## alpha-GaN, neutral vacant Ga site, 36-atom cell
DFT (PBEsol) results
cell spin magnetic moment: 2.988 μB
highest spin moment of any atom: 0.440 μB

## ordered KBr0.75Cl0.25 (Pm-3m)
DFT (PBEsol) results
V/N: 34.1 A^3/atom

## Br3 Cs2 Ge2 I3 (Cm), neutral Br interstitial, 30-atom cell, from the pure elements
PBE+D3(BJ) results
remark: doubtful: it includes the strain energy of another functional's geometry
E_form: 0.27 eV

## beta-Bi2Pd
RPBE results
density of states within about 0.2 eV of the Fermi energy: 0.411 states/eV per atom
mean carrier speed at the Fermi energy: 8.885 10⁵ m/s

## Sc3In3Y2N8 (Pm)
HSEsol results
computed electronic band gap: 1.84 eV

## HgSiCSe, neutral Si vacancy in a sheet, under +1.5% of biaxial strain in its plane, 36-atom cell, from the pure elements
PET-OMAD-S (machine-learned potential) results
E_form: 0.51 eV

## Ge3Si3N8 (C2), neutral Ge vacancy (site 2 of 2), 28-atom cell, from the pure elements
MACE-MPA-0 (machine-learned potential) results
E_form: 8.53 eV

## ordered Sn0.25Si0.25Ge0.5 (Cm)
r2SCAN meta-GGA results
transverse acoustic velocity vT in polycrystalline form: 3.136 km/s
θD from the mean sound velocity: 354.7 K

## corundum-type Ga2O3, (0001) face, 6.7 Å film
DFT (PBEsol) results
γ_surf: 1.02 J/m^2

## Mg1 Pb1 Se2 (R-3m), (11-20) face, 6.1 Å film
DFT (PBEsol) results
remark: doubtful: the gap is so narrow that the bands may be crossed or inverted
computed electronic band gap: 0.13 eV

## chalcopyrite AgGaS2 (I-42d), (110) face, 8.2 Å film
PBE0@PBE results
computed Eg (direct): 3.542 eV
experimental value: bulk AgGaS2 (chalcopyrite, I-42d): band gap = 2.64 eV (298 K, direct)

## InBi (P4/nmm), (100) surface, 7.5 Å film
DFT (PBE) results
WF: 3.98 eV